Q: What does r2SCAN ΔSCF give for an O atom (of a hydroxyl; neighbours In at 2.15 Å (which has 5 O), In at 2.30 Å (7 O), In at 2.56 Å (7 O); H at 0.967 Å; 0.97 Å from the defect) at interstitial H (charge -1; as a hydroxyl; nearest metals In at 2.6 Å, In at 2.6 Å, Ga at 2.8 Å, Ga at 2.9 Å and In at 2.9 Å) in amorphous In-Ga oxide (In:Ga = 2:1) (remark: a learned potential made the glass; it may ionize in a larger cell; metals trap two of the electrons, and in HSE06 such forms are almost never as stable as charge +1; includes a lasting rearrangement of the glass; without the cell's charged background, about 0.2 eV higher per unit of positive charge)?
A: The O 1s BE shift vs. mean O BE of the defect-free film is 0.65 eV.

Q: What does r2SCAN+rVV10 give for a wurtzite-phase AlN (0001) layer between two grounded O-terminated IrO2 (101) contacts (8 cation planes thick, rutile IrO2 strained to fit the film, single domain, polarized from bottom to top, with one N vacancy in the outermost layer at the top interface, one per 50 Å², neutral cell, planes counted from the interface that the polarization points away from) (remark: not checked against measurements; an electrode reconstructed)?
A: The out-of-plane polar cation–anion displacement in cation layer 1 is 0.99 angstrom, the out-of-plane polar cation–anion displacement in cation layer 2 is 0.58 angstrom, the out-of-plane polar cation–anion displacement in cation layer 3 is 0.58 angstrom, the out-of-plane polar cation–anion displacement in cation layer 4 is 0.58 angstrom, the out-of-plane polar cation–anion displacement in cation layer 5 is 0.58 angstrom and the out-of-plane polar cation–anion displacement in cation layer 6 is 0.58 angstrom.

Q: What does HSE06 ΔSCF on r2SCAN+rVV10 geometries give for a C atom (bonded to H and 2 C; one of 3 alike) of intact adsorbed pyridine on a-Si3N4 with 4.3 NH2/nm² and 4.3 NH/nm² (coverage 0.86 × 10¹⁴ cm⁻²) (remark: not checked against measurements; one small patch, and a learned potential made the glass; the surface is metastable, as it has a lower form; less sure, as electrons probably drifted into a level that the hole pulls down)?
A: The shift in C 1s binding energy relative to C with H and 2 C neighbours in gas-phase pyridine, averaged over 3 such atoms is -0.96 eV.

Q: What does PBEsol give for Na/Al co-substituted ZnO in the layered hexagonal phase, kept flat, with cation-site fractions of 25% and 25%, respectively (stress-free, Zn24Na12Al12O48 SQS supercell, one configuration) (remark: not checked against measurements)?
A: The energy relative to the wurtzite phase is 46.3 meV per formula unit.

Task: estimate the PBEsol on HSE06 geometries result for the Pt interstitial (Pt_i) in ZB GaAs (charge +1, spin 1/2, about C1 symmetry, nucleus: As with 4 Ga at 2.45 to 2.46 Å, 3.77 Å from the atom with the most spin).
Answer: Voronoi spin population of the atom 0.017 electrons

Task: estimate the r2SCAN result for an O atom (bonded to 2 Ga and 1 Zn; 2.53 Å from the defect) at an O vacancy holding two H (charge +2; as one H on metal and a hydroxyl; the missing O was bonded to 2 Ga and 1 Zn; nearest metals Ga at 1.8 Å, Ga at 1.9 Å, Zn at 2.6 Å, Ga at 2.9 Å and Ga at 3.7 Å) in amorphous In-Ga-Zn-O (In:Ga:Zn = 1:4:1) (remark: such values missed their lab check; a learned potential made the glass).
Answer: electric quadrupole coupling constant C_Q of the O-17 nucleus 5.39 MHz and electric field gradient asymmetry parameter 0.40

Q: What does r2SCAN give for monoclinic (P21/c) Hf0.5Zr0.5O2 with Ag on 6.25% of the cation sites and compensating vacancies on 4.69% of the O sites (stress-free, one quasi-random Hf15Zr15Ag2O61 cell) (remark: not checked against measurements)?
A: The shortest edge length of the pseudo-cubic unit cell is 5.140 angstrom, the bpc (apc ≤ bpc ≤ cpc) is 5.199 angstrom and the maximum pseudocubic lattice parameter is 5.328 angstrom.

Q: What does HSE06 on r2SCAN geometries give for an O atom (bonded to 4 In at 2.04 to 2.35 Å) in a-InZnO (In:Zn = 2:1) (no defects, quench #8) (remark: such values missed their lab check; a learned potential made the glass)?
A: The electric quadrupole coupling constant C_Q of the O-17 nucleus is -1.99 MHz.